When a neutral F vacancy (V_F) in cubic Fr₃IrF₆ (Fm3̄m) (30 atoms/cell) is calculated with r2SCAN+D3(BJ), the calculated widest gap near the Fermi level is 0.951 eV and the calculated gap between filled and empty levels is 0.937 eV.

We ran DFT-LDA on rhombohedral Bi₂ScAlO₆ (R3) and found that its electron effective mass is 0.56 electron masses.

When the (110) surface of Pt3Au (Pmmm) (4.6 Å film) is calculated with WC (remark: doubtful), the density of states within about 0.2 eV of the Fermi level is 1.709 states/eV per atom.

When the (100) surface of Ca2HfO4 (Pbam) (5.7 Å film) is calculated with mTASK, the electron affinity is 0.68 eV.

We ran HSE on a (101̄0)-oriented rhombohedral LaAuS₂ surface (R3̄m) (slab thickness = 7.7 Å) and found that its calculated band gap is 0.70 eV.

When a (101̄0)-oriented hexagonal Ti₃Nb₃Ge₂Si surface (P6̄2m) (slab thickness = 17.7 Å) is calculated with GGA-PBEsol, the surface energy is 2.42 J/m².

We ran r²SCAN on a (100)-oriented orthorhombic V₃C surface (Pnma) (slab thickness = 8.2 Å) and found that its density of states within about 0.2 eV of the Fermi level is 0.831 states/eV per atom.

When Co on the Bi site (Co_Bi) in α-Bi₂Se₃ (substitution level 1/14) is calculated with evGW@r2SCAN (remark: doubtful), the calculated gap between filled and empty levels is 0.714 eV.

We ran rSCAN on a sheet of orthorhombic C₂N₂H₅Cl (Cmc2₁) (1-layer slab) (remark: doubtful) and found that its ionization energy is 7.75 eV.

When hexagonal Ti₅In₃ (P6₃/mcm) is calculated with r2SCAN-L, the density of states within about 0.4 eV of the Fermi level is 1.167 states/eV per atom.

When a sheet of rhombohedral Ag₂MoBr₆ (R3̄) (1-layer slab) is calculated with optB86b-vdW+SOC, the work function is 5.97 eV.

When neutral Al on the Pt site (Al_Pt) in tetragonal PtNi₃Al₄ (I4/mmm) (32 atoms/cell) is calculated with DFT-LDA, the density of states within about 0.4 eV of the Fermi level is 0.362 states/eV per atom.